{"formula": "CsKInBi", "sg": "R3m", "case": "external pressure of 1 GPa", "xc": "AK13", "m_h* (harmonic average over directions) [m_e]": 1.073}
{"formula": "InGeS3", "sg": "C2/m", "case": "at 0.5 GPa", "xc": "rev-vdW-DF2", "remark": "doubtful", "m_h* (harmonic average over directions) [m_e]": 0.667}
{"formula": "CdPb4Se5", "sg": "I4/mmm", "xc": "r2SCAN", "m_h* (harmonic average over directions) [m_e]": 0.244}
{"formula": "GdSH", "sg": "P-6m2", "xc": "LDA (VWN)", "m_h* (harmonic average over directions) [m_e]": 0.144, "maximum local spin moment [μB]": 6.958}
{"formula": "AgCdAsS4", "sg": "I-4", "xc": "r²SCAN+D3(BJ)", "m_h* (harmonic average over directions) [m_e]": 0.854}
{"formula": "4H-SiC", "case": "+1.5% shear deformation between [1-100] and [11-20]", "xc": "PBEsol", "m_h* (harmonic average over directions) [m_e]": 0.722, "E(ε) − E(0) [meV atom⁻¹]": 1.385, "σ_shear [GPa]": 2.848, "observed": "unstrained SiC (4H, P63mc): hole mass = 1 m_e (density-of-states)"}
{"formula": "CuFeBr2I2", "sg": "P1", "case": "-1% (001) biaxial strain", "xc": "PBEsol", "m_h* (harmonic average over directions) [m_e]": 1.122, "maximum local spin moment [μB]": 3.465, "E(ε) − E(0) [meV atom⁻¹]": 0.194, "mean in-plane stress (negative in compression) [GPa]": -0.106}
{"formula": "Pb2CdO2I2", "sg": "C2/m", "xc": "r²SCAN+rVV10", "m_h* (harmonic average over directions) [m_e]": 1.074, "Hill shear modulus [GPa]": 17.00, "Young's modulus E in the Hill approximation [GPa]": 43.51, "Poisson's ratio (Voigt–Reuss–Hill average)": 0.280}